DFT results

According to MGGAC, AuGa3Zr2 (space group R-3m) (+2.4% equibiaxial strain in (11-20), other strain components zero) has a calculated band gap of 0.00 eV.
At the r2SCAN level, Cu2GeTe4Zn (space group I-42m) (+0.5% (110) biaxial strain) shows a lattice constant a of 6.030 Å, a lattice constant c of 12.04 Å, a density of 5.881 g/cm³, a mean distance to the nearest neighbour of 2.584 Å, a shortest distance from Te to its first shell of neighbours of 2.558 Å and a longest distance from Te to its first shell of neighbours of 2.676 Å. In experiments on unstrained Cu2GeTe4Zn (I-42m), a = 5.954 Å (reported as stannite, Cu/Zn disorder likely, X-ray diffraction). In experiments on unstrained Cu2GeTe4Zn (stannite, I-42m), the density is 6.067 g/cm³ (300 K, X-ray).
At the MACE-MPA-0 (machine-learned potential) level, Au6InPt (space group I4/mmm) shows a shear modulus (Hill average) of 20.28 GPa, a Young's modulus (Hill average) of 57.90 GPa, an elastic constant C11 of 154.2 GPa, an elastic constant C12 of 130.9 GPa, an elastic constant C13 of 120.3 GPa and an elastic constant C33 of 147.9 GPa.
According to r2SCAN, GdScCu4 (space group P21/m) has a calculated band gap of 0.00 eV.
According to r2SCAN, Co2Ga3Mg2 (space group C2/m) (+2% (001) biaxial strain) has a volume of 15.5 Å³ per atom.
According to r2SCAN, Ag2AlCuSc4 (space group R-3m) has a density of 5.268 g/cm³, a mean distance to the nearest neighbour of 2.850 Å, a lattice constant a of 4.774 Å, a lattice constant c of 23.29 Å and a mean distance from the Cu site to its 8 nearest neighbours of 2.865 Å.
According to PBEsol, CdSe7Zn6 (space group R3m) (+1.5% equibiaxial strain in (0001), other strain components zero) has a calculated smallest direct gap of 0.798 eV.
At the optB86b-vdW level, AlPd2 (space group C2/m) shows a density of states within about 0.2 eV of the Fermi level of 0.278 states/eV per atom.
At the PBE+U level, Gd3Cu3Ga8 (space group Immm) shows a lattice constant a of 4.271 Å, a lattice constant b of 9.563 Å and a lattice constant c of 12.49 Å.
According to PBEsol, Li2MgS2SiTe2 (space group C2) has a density of 3.302 g/cm³, a mean distance to the nearest neighbour of 2.347 Å, a lattice constant a of 12.79 Å, a lattice constant b of 5.821 Å, a lattice constant c of 5.684 Å and a β of the conventional cell of 113.6 °.
At the r2SCAN level, Ga7N2As3Sb2 (space group R3m) (at 1 GPa) shows a density of states within about 0.4 eV of the Fermi level of 0.120 states/eV per atom.
At the r2SCAN+SOC level, CoSe2Zn (space group P-4m2) (remark: not the ground state) shows a density of states within about 0.2 eV of the Fermi level of 0.100 states/eV per atom, a largest spin moment on one atom of 2.418 μB and a largest orbital moment on one atom, in size of 0.101 μB.